Compound & Symmetry & Method & Shear modulus [GPa] & Young's modulus [GPa] \\
\hline
LuHfN2 & R-3m & DFT (r2SCAN) & 179 & 429 \\